{"compound": "Ga2Au2Na", "space_group": "C2/m", "method": "r2SCAN meta-GGA", "volume per atom [Å^3/atom]": 20}
{"compound": "NaIO3 (sodium iodate)", "space_group": "R3c", "method": "r²SCAN+rVV10", "net magnetic moment μ [μB/atom]": 0.0}